Calculated properties

When an O atom (neighbours Ga at 1.90 Å (which has 6 O), In at 2.03 Å (4 O), In at 2.09 Å (6 O)) in glassy InGaZnO4 (quenched, defect-free, sample ID 4, 1 eV broadening applied, energy calibrant: measured ZnO peak) is calculated with LAK with a full core hole on r²SCAN geometries (remark: such values missed their lab check; a learned potential made the glass), the onset of the O K-edge absorption (where the cross-section reaches 0.25 Mb) is 531.54 eV, the centroid of the O K-edge absorption (over 528 to 548 eV) is 538.72 eV, the peak energy of the O K-edge absorption (1st of 3 peaks) is 532.8 eV, the peak energy of the O K-edge absorption (2nd of 3 peaks) is 535.2 eV and the peak energy of the O K-edge absorption (3rd of 3 peaks) is 539.9 eV.